Simulation summary

When Si$_3$Ge$_5$ (No. 25) is calculated with GFN1-xTB (tight binding) (remark: without LO-TO splitting), the highest Γ-point phonon frequency is 403 1/cm. When sodium bismuth sulfide (No. 166) is calculated with SevenNet-l3i5 (machine-learned potential) (remark: without LO-TO splitting), the highest Γ-point phonon frequency is 234 1/cm.